compound, symmetry, system, functional, remark, E_f [eV]
NaZr2TiF11, "C2/m, no. 12", "neutral F vacancy (site 2 of 5), vs. pure elements, 30 atoms/cell", SevenNet-0 (machine-learned potential), -, 5.7
CdZn3S4, "R3m, no. 160", "neutral S vacancy (site 1 of 4), vs. pure elements, 32 atoms/cell", PBEsol+D3(BJ), doubtful: it includes the strain energy of another functional's geometry, 5.0
Y2Pt2Bi, "P4/mbm, no. 127", "neutral Y vacancy, vs. pure elements, 30 atoms/cell", DFT-PBEsol, -, 4.1
NaGdS2, "R-3m, no. 166", "neutral Na vacancy, vs. pure elements, 28 atoms/cell", mBEEF, doubtful: it includes the strain energy of another functional's geometry, 3.8
Mg2RhIn3, "Pmma, no. 51", "neutral interstitial Mg, vs. pure elements, 24 atoms/cell", TM, doubtful: it includes the strain energy of another functional's geometry, 1.1
HfZr2S3Se3, -, "neutral S vacancy (next to 1 Hf and 2 Zr) in a sheet, vs. pure elements, 27 atoms/cell", DFT-PBEsol, doubtful, 3.1
Ba7Ca, "Fm-3m, no. 225", "neutral antisite Ba on the Ca sublattice, barium-rich, 32 atoms/cell", DFT-r2SCAN, -, 0.2
TaMo4S10, "Cm, no. 8", "neutral S vacancy (site 7 of 10), vs. pure elements, 30 atoms/cell", rVV10, -, 3.0
Mo4Cr, I4/m, "neutral Mo vacancy, 25-atom cell, Mo-rich", DFT-HSE06, doubtful: it includes the strain energy of another functional's geometry, 3.7
SnSi7C2Ge6, "Imm2, no. 44", "neutral Si vacancy (next to 2 C and 2 Ge), vs. pure elements, 32 atoms/cell", N12, doubtful: it includes the strain energy of another functional's geometry, -0.3
CaScPt2Al, "I-4m2, no. 119", "neutral Al vacancy, vs. pure elements, 45 atoms/cell", DFT-r2SCAN, -, 2.0
Rb2GeAs2, "Ibam, no. 72", "neutral As vacancy, vs. pure elements, 30 atoms/cell", r2SCAN+D3(BJ), doubtful: it includes the strain energy of another functional's geometry, 1.8